First-principles data

We ran PBEsol on a (111)-oriented film of Al3Ti (thickness ≈ 11 Å) and found that its lattice constant a is 5.584 Å, its mean distance to the nearest neighbour is 2.721 Å and its height between the outermost atoms is 9.493 Å.

We ran r²SCAN on a cobalt atom occupying a silver lattice site (Co_Ag) in delafossite AlAgO2 [#166] (1 in every 7 substituted) and found that its lattice constant a is 2.876 Å, its lattice constant c is 18.21 Å, its mean distance from the doped site to its 2 nearest neighbours is 1.901 Å and its change in volume per atom is -1.156 %.

We ran r²SCAN on InNiRh2B [#123] and found that its lattice constant a is 4.109 Å, its lattice constant c is 3.887 Å, its density is 9.873 g/cm³, its mean distance to the nearest neighbour is 2.165 Å and its mean distance from B to its 6 nearest neighbours is 2.017 Å.

When a molybdenum atom occupying a hafnium lattice site (Mo_Hf) (12-fold site) in Hf5Te4 [#87] (Mo doping level: 10%) is calculated with r²SCAN, the lattice constant a is 10.56 Å, the lattice constant c is 3.846 Å, the mean distance from the doped site to its 12 nearest neighbours is 3.035 Å and the change in volume per atom is -1.452 %.

When a silver atom occupying a mercury lattice site (Ag_Hg) (site 2 of 4) in Hg4Cd2MgTe7 [#1] (1 in every 8 substituted) is calculated with r²SCAN, the lattice constant a is 4.618 Å, the lattice constant b is 10.36 Å, the lattice constant c is 11.29 Å, the mean distance from the doped site to its 4 nearest neighbours is 2.770 Å and the change in volume per atom is -1.076 %.

We ran r²SCAN on GaIr6Ru [#123] and found that its lattice constant a is 3.832 Å and its lattice constant c is 7.688 Å.

When a manganese atom occupying an iron lattice site (Mn_Fe) in FeK2C4O4 [#70] (1 in every 4 substituted) is calculated with HSE06, the lattice constant a is 5.584 Å, the lattice constant b is 11.52 Å, the lattice constant c is 23.62 Å, the mean distance from the doped site to its 4 nearest neighbours is 1.759 Å and the change in volume per atom is 0.315 %.

We ran r²SCAN on a zinc atom occupying an indium lattice site (Zn_In) in TiIn3Sc3Se8 [#166] (1 in every 6 substituted) and found that its lattice constant a is 7.682 Å, its lattice constant c is 22.11 Å, its mean distance from the doped site to its 6 nearest neighbours is 2.921 Å and its change in volume per atom is -3.315 %.

When a cadmium atom occupying a mercury lattice site (Cd_Hg) in CrHgF6 [#148] (1 in every 4 substituted) is calculated with r²SCAN, the lattice constant a is 5.111 Å, the lattice constant c is 14.25 Å, the mean distance from the doped site to its 6 nearest neighbours is 2.237 Å and the change in volume per atom is -0.636 %.

When an aluminum atom occupying a germanium lattice site (Al_Ge) in Co3Ti2Ge [#194] (1 in every 6 substituted) is calculated with r²SCAN, the lattice constant a is 4.823 Å, the lattice constant c is 7.429 Å, the mean distance from the doped site to its 6 nearest neighbours is 2.355 Å and the change in volume per atom is 0.134 %.

When a gold atom occupying a ruthenium lattice site (Au_Ru) (next to 3 Pt and 9 Ru) in PtRu5 [#189] (1 in every 30 substituted) is calculated with r²SCAN, the lattice constant a is 4.716 Å, the lattice constant c is 4.322 Å, the mean distance from the doped site to its 12 nearest neighbours is 2.744 Å and the change in volume per atom is 0.820 %.

We ran r²SCAN on a mercury atom occupying a gallium lattice site (Hg_Ga) in GaTi4SiC2 [#187] (1 in every 4 substituted) and found that its lattice constant a is 3.070 Å, its lattice constant c is 13.16 Å, its mean distance from the doped site to its 12 nearest neighbours is 2.972 Å and its change in volume per atom is 1.247 %.

We ran HSE06 on SnSr2F8 [#12] and found that its lattice constant a is 10.19 Å, its lattice constant b is 7.714 Å and its lattice constant c is 4.747 Å.

We ran r²SCAN on ordered Hf0.6Zr0.4C [#139] and found that its lattice constant a is 3.302 Å, its lattice constant c is 23.34 Å, its density is 10.15 g/cm³, its mean distance to the nearest neighbour is 2.325 Å and its shortest distance between two atoms is 2.309 Å.

We ran HSE06 on Zr2HfSiC4 [#156] and found that its lattice constant a is 3.454 Å, its lattice constant c is 11.38 Å, its density is 6.170 g/cm³, its mean distance to the nearest neighbour is 2.069 Å and its shortest distance between two atoms is 1.889 Å.

When MnPbNa2Cl6 [#146] is calculated with r²SCAN, the lattice constant a is 6.916 Å and the lattice constant c is 18.65 Å.